DFT results

Ir(MeCp)(cod) adsorbed on Ir(111), cod: 1,5-cyclooctadiene by optB88-vdW//rev-vdW-DF2 (remark: the same calculation in rev-vdW-DF2 missed its lab check on binding energies) -> harmonic Gibbs free energy of adsorption at 10 Pa and 200 °C -0.03 eV, harmonic Gibbs free energy of adsorption at 10 Pa and 300 °C 0.26 eV, harmonic Gibbs free energy of adsorption at 10 Pa and 400 °C 0.55 eV
amorphous Ga-Zn-O with Ga:Zn = 2:1, Ga atom (bonded to 5 O; 3.84 Å from the defect) at an O vacancy holding two H (charge 0; as two H on metals; the missing O was bonded to 3 Ga; nearest metals Ga at 1.6 Å, Ga at 2.2 Å, Ga at 3.1 Å, Zn at 3.2 Å and Ga at 3.3 Å) by r2SCAN (remark: not checked against measurements; a learned potential made the glass; with the core hole its sign may differ) -> Ga 1s binding energy shift in the initial-state approximation, relative to the Ga mean in the pristine film 0.15 eV, change in the atom's initial-state Ga 1s binding energy on introducing the defect 0.20 eV
zinc-blende AlP (F-43m), C on Al's site by r2SCAN -> Bader charge of the C atom in charge state +1 -0.95 e
splitting of chemisorbed HBr into bromine and hydrogen adatoms on Mo(110) pre-covered by bromine at 3.6 atoms/nm², simulation cell of 1.12 nm² in the surface plane by RPBE//rev-vdW-DF2 (remark: not checked against measurements) -> surface reaction energy ΔE, each adsorbate in its own cell -2.25 eV
cubic Laves phase CaPd₂, cell and coordinates from the r²SCAN meta-GGA by LAK + Boltzmann transport with a constant mean free path (remark: the same calculation in r2SCAN missed its lab check) -> 295 K ordinary Hall coeff. (low field, − for electrons, + for holes) -2.96 ×10⁻¹⁰ m³/C
I–W pair (neutral atoms, isolated), most stable electronic state found, E = 0 for the dissociated atoms by scalar-relativistic LDA (remark: not checked against measurements) -> interatomic potential energy U(r) at r = 0.4 Å 8426.2 eV, interatomic potential energy U(r) at r = 0.45 Å 5825.9 eV, interatomic potential energy U(r) at r = 0.5 Å 4163.5 eV, interatomic potential energy U(r) at r = 0.6 Å 2282.7 eV, interatomic potential energy U(r) at r = 0.7 Å 1306.4 eV, interatomic potential energy U(r) at r = 0.8 Å 772.6 eV
amorphous In-Zn oxide (In:Zn = 1:2), Zn atom (bonded to 4 O at 1.92 to 2.11 Å) (the higher in coupling of 2 such), defect-free, quenched sample 1 by HSE06 on r2SCAN geometries (remark: such values missed their lab check; a learned potential made the glass) -> ⁶⁷Zn quadrupolar coupling constant C_Q 17.7 MHz
gas-phase dissociative electron attachment e⁻ + InH(OMe)2 → In(OMe)2 + H⁻ by ωB97M-V//ωB97X-D3(BJ) (remark: not checked against measurements) -> 0 K thermochemical limit for the reaction 2.16 eV
Si–S pair (neutral atoms, isolated), lowest-energy state found, separate α and β spatial orbitals by scalar-relativistic r2SCAN -> ⟨S²⟩ value at R = 0.125 Å 0.00, ⟨S²⟩ value at R = 0.15 Å 0.00, ⟨S²⟩ value at R = 0.2 Å 0.00, ⟨S²⟩ value at R = 0.25 Å 0.00, ⟨S²⟩ value at R = 0.3 Å 2.01, ⟨S²⟩ value at R = 0.35 Å 2.01
Al₂O₃ (amorphous, bare surface), reaction aniline → NHPh* + H* (by N-H scission), lateral cell area: 1.11 nm² by optB88-vdW//r2SCAN+rVV10 (remark: r2SCAN+rVV10 missed its lab check on barriers; one patch of a glass that a learned potential made) -> transition-state energy relative to the adsorbed state 0.99 eV, transition-state energy relative to the separated reactants -0.83 eV
NbC (Fm3̄m, No. 225), dissolved Mo, rich conditions defined by equilibrium with the elemental solids or by vacancy formation energies falling to zero, other intermetallic or compound phases disregarded by r2SCAN (remark: this method missed its lab check; this route is in doubt) -> equilibrium E_a for Nb-vacancy-assisted diffusion from the ground-state site, Nb-rich 7.50 eV, equilibrium activation energy Q for diffusion via Nb vacancies in the C-rich limit, measured from its lowest-energy site 7.43 eV
ionizing collision of an electron with a free YCl₂(NCO) molecule producing YCl(NCO) + Cl⁺ + 2e by PBE0-D3(BJ)//ωB97X-D3(BJ) (remark: not checked against measurements) -> 0 K thermochemical limit for the reaction 18.20 eV
RuCp adsorbed on Al-terminated RuAl(100) by r2SCAN+rVV10//rev-vdW-DF2 (remark: the same calculation in rev-vdW-DF2 missed its lab check) -> E_form (ref. Ru(s), CH₄(g), H₂(g)) 5.60 eV
amorphous SiO₂ film surface with an areal OH density of 4.1/nm², reaction O-[C3H9Si]* + HfCp(NMe2)3 → O-Hf(C5H5)(NMe2)2* + [C3H9Si]NMe2 (HfCp(NMe2)3 = (cyclopentadienyl)tris(dimethylamido)hafnium) at a full inhibitor layer of (dimethylamino)trimethylsilane (bound by SiMe3(NMe2) + H* → SiC3H9* + C2H7N; 2.8 per nm²), less one molecule per cell,, 1.45 nm² periodic slab, gas held at 10 Pa by transition-state theory on HSE06-D3(BJ)//r2SCAN+rVV10 (remark: not checked against measurements; one patch of a glass that a learned potential made; the slab has a lower form; with estimated vibrations) -> base-10 logarithm of the per-site net rate in s⁻¹ at 150 °C, assuming no competing reactions -28.2, base-10 logarithm of the per-site net rate in s⁻¹ at 250 °C, assuming no competing reactions -23.5, base-10 logarithm of the per-site net rate in s⁻¹ at 350 °C, assuming no competing reactions -20.4
a single Ag adatom on one layer of pseudomorphic Ag on Ru(0001) by RPBE (remark: the same calculation in r2SCAN+rVV10 missed its lab check on metal adatoms; the added element's arrangement is assumed) -> adsorption energy relative to the free atom (negative = bound) -1.588 eV
CuAl2 (I4/mcm), C trapped at a vacancy of Cu by RPBE on rescaled r2SCAN geometries (remark: not checked against measurements) -> log10 of the vacancy concentration per host atom required to trap 50% of the C at 100 °C -5.5, log10 of the vacancy concentration per host atom required to trap 50% of the C at 400 °C -3.7, log10 of the vacancy concentration per host atom required to trap 50% of the C at 800 °C -2.9
gas-phase electron-impact dissociative ionization e + VI₃ → VI₂⁺ + I + 2e by PBE0-D3(BJ)//ωB97X-D3(BJ) (remark: not checked against measurements; includes a large, rough spin-orbit shift) -> 0 K thermochemical limit for the reaction 10.63 eV
otherwise H-terminated 1 ML Ge on Si(001)-(2×1), reaction SiHCl* → Si* + HCl(g) (elimination from an adsorbed fragment; the group's Cl leaves with one of its own H atoms) bridging the two atoms of one dimer (Ge and Ge), 2.36 nm² slab cell by rev-vdW-DF2//r2SCAN+rVV10 (remark: not checked against measurements) -> reaction energy including product desorption 2.07 eV, reaction energy to the adsorbed products, before desorption 1.97 eV, E_des of the gaseous product 0.10 eV
CaF2-type CoSi₂, defect pair of a cobalt-site vacancy and molybdenum at the cobalt position, in the lowest-lying minimum on its diffusion path by r2SCAN (remark: not checked against measurements) -> P_min, lowest principal value of the elastic dipole tensor P_ij (P > 0 for expansion) 4.3 eV, second-largest principal component of the elastic dipole tensor (positive if the defect expands the lattice) 9.1 eV, largest principal value of the elastic dipole tensor (positive for lattice expansion) 9.6 eV
amorphous In-Ga-Zn-O (In:Ga:Zn = 1:3:6), Ga atom (neighbours O at 1.81, 1.84, 1.87 and 1.88 Å; nearest metal Zn at 2.89 Å; 2.83 Å from the defect) at interstitial H (charge 0; as H on metal; nearest metals Zn at 1.7 Å, Zn at 1.7 Å, Ga at 2.8 Å, Zn at 2.8 Å and Zn at 3.1 Å) by LAK on r2SCAN geometries (remark: a learned potential made the glass; the structure isn't a minimum in HSE06; the isotropic part lacks core polarization; this form is never the stable one in HSE06) -> A_iso(⁶⁹Ga) -38.9 MHz, ⁶⁹Ga hyperfine tensor principal component with the smallest absolute value -38.3 MHz, ⁶⁹Ga hyperfine principal value (intermediate in magnitude) -39.0 MHz, largest-magnitude principal value of the ⁶⁹Ga hyperfine tensor -39.4 MHz
an interstitial O2 molecule in amorphous InGaZnO4 of low density (5.53 g/cm³), at a site beside a void where it rests at charge 0 as a triplet O2 molecule, with O bonded to no metal, and O bonded to no metal, Fermi level at the conduction band minimum, against O2 gas by r2SCAN (remark: a learned potential made the glass; not checked against measurements, and a related check on crystals missed; without dispersion; one site in one model; includes a lasting rearrangement of the glass) -> E_f (q = 0) 0.08 eV, E_f (q = -2) -1.01 eV
reaction of Si(OH)₃-N(SiH₃)₂ (SiN cluster model) with liquid water to break the Si-N bond, associative route in pure H₂O, 3 explicit waters in addition to the reactants by PBE0-D3(BJ)/SMD//B3LYP-D4 (remark: this method missed its lab check; ωB97M-V's Si-N barriers are far below those from measured etch rates) -> free energy of activation ΔG_act (25 °C, max. rise from reactants or any prior minimum) 94.8 kJ/mol, log10 of the pseudo-first-order Eyring rate constant per bond in s⁻¹ at 25 °C in pure water -3.8
ZnO (P63mc), wurtzite structure, in tension along [0001], other stresses relaxed by r2SCAN -> bond distance r_Zn–O (bond with the largest elongation, ε_tensile = 12.5%) 2.075 Å, bond distance r_Zn–O (bond with the largest elongation, ε_tensile = 15%) 2.122 Å, bond distance r_Zn–O (bond with the largest elongation, ε_tensile = 16.6%) 2.184 Å, bond distance r_Zn–O (bond with the largest elongation, ε_tensile = 17.5%) 2.235 Å, bond distance r_Zn–O (bond with the largest elongation, ε_tensile = 18.1%) 2.271 Å, bond distance r_Zn–O (bond with the largest elongation, ε_tensile = 18.8%) 2.364 Å
bare Co(0001), reaction Ru(EtCp)2 → C14H17Ru* + H* (by C-H scission; Ru(EtCp)2 = bis(ethylcyclopentadienyl)ruthenium) at a full inhibitor layer of butanethiol (bound by BuSH → C4H9S* + ½ H2; 6.1 per nm²), less one molecule per cell,, 1.47 nm² cell by rev-vdW-DF2//r2SCAN+rVV10 (remark: not checked against measurements; an unconfirmed saddle) -> transition-state energy relative to the separated reactants 1.15 eV, transition-state energy relative to the adsorbed state 1.64 eV, ΔE_TS = E_TS(with inhibitor) − E_TS(without inhibitor), best site on each surface 1.53 eV
the aqueous cleavage of the Si-O bond of SiF-O at a corner of the cage Si4O6, whose other corners bear H (a cluster model of SiO2) by F⁻, 3 further explicit waters, etchant at 1 mol/L, associative path by ωB97M-V/SMD//B3LYP-D4 (remark: this method missed its lab check; the change with temperature is unreliable; rough, as its top isn't a saddle) -> free energy of activation ΔG_act (80 °C, max. rise from reactants or any prior minimum) 53.3 kJ/mol, base-10 logarithm of the per-bond Eyring rate in s⁻¹ at 80 °C and an etchant concentration of 1 mol L⁻¹ 5.0
Si(110) covered with hydrogen except at the reacting site, band of the umbrella of SiH3 bonded to Si (one mode per cell) at the reacting site before the step Si2H5* → SiH* + SiH4(g) (at two bonded surface atoms (Si-Si2H5 and Si-H)), lateral cell size 1.3 nm² by r2SCAN+rVV10 (remark: not checked against measurements; this method's intensities are noisy on Si and Ge, and weak ones by twofold or more) -> I_IR per cell (E ⊥ surface) 60 km/mol
antipolar Pbca ZrO₂ (001) slab in vacuum (6 cation layers), Miller indices referred to a 10.1 × 5.3 × 5.1 Å cell, 2 H₂O adsorbed per 53 Å² surface cell on each side by r2SCAN+rVV10 (remark: not checked against measurements) -> energy with respect to the bulk monoclinic (P21/c) phase and isolated H₂O at 0 K 189.0 meV per cation, bulk energy of the parent phase with respect to monoclinic P21/c bulk 21.0 meV per cation
zinc-blende InP, iodine at the phosphorus position, q = +2, without phonon-carrier scattering by HSE06 (partly with r2SCAN force constants) + T-matrix and Boltzmann transport (remark: the same calculation in r2SCAN missed its lab check on dopants that give free carriers; the defect's scattering is probably a little low) -> 300 K lattice thermal conductivity at a defect density of 1E17 cm-3 70.6 W m⁻¹ K⁻¹, κ_ph (T = 300 K, n_def = 1 × 10¹⁸ cm⁻³) 62.9 W m⁻¹ K⁻¹, 300 K lattice thermal conductivity at a defect density of 1E19 cm-3 40.9 W m⁻¹ K⁻¹, lattice thermal conductivity κ_L (300 K, 1e20 defects/cm³) 19.9 W m⁻¹ K⁻¹, k_L (300 K, defect conc. 1e21 cm⁻³) 8.68 W m⁻¹ K⁻¹
WAl₅(101̄1) slab (P6₃22, No. 182), outer planes as cut: Al/Al/Al/Al at depths of 0.0/0.3/0.6/0.9 Å, number 2 by rising energy of 2 such terminations, which differ deeper down by rev-vdW-DF2 (remark: not checked against measurements) -> surface energy per unit area (at mid-range chemical potentials) 1.65 J/m², surface energy per unit area (Al-poor limit) 1.68 J/m², surface energy per unit area (Al-rich limit) 1.62 J/m²
polar orthorhombic (Pca21) Hf0.5Zr0.5O2 with Pb on 3.12% of the cation sites and compensating vacancies on 1.56% of the O sites, stress-free, one quasi-random Zr16Hf15PbO63 cell, lowest unconstrained path found for polarization reversal in 32 formula units by r2SCAN+rVV10 (remark: the saddle is unconfirmed) -> V/N_cation at the transition state 33.69 Å^3, theoretical band gap E_g (at the transition state) 3.63 eV
H₂O on the clean WC(0001) surface, W-terminated, molecularly adsorbed at 1.14 per nm² by vdW-DF2 -> min. d(O–W), adsorbate O to surface W 2.40 Å
hydrogen-terminated germanium (100)-(2×1) with one hydrogen atom at each end of every dimer, band of the torsion of CH3 bonded to N (mixed with the skeletal bend at Hf bonded to Ge and three N; 3 modes per cell) at the reacting site after the step Ge-H* + Hf(NMe2)4 → Ge-Hf(NMe2)3* + HNMe2, lateral cell size 1.3 nm² by r2SCAN+rVV10 (remark: the product may have lower forms) -> intensity-weighted average harmonic wavenumber 318 1/cm, harmonic wavenumber after deuteration (H → D) 272 1/cm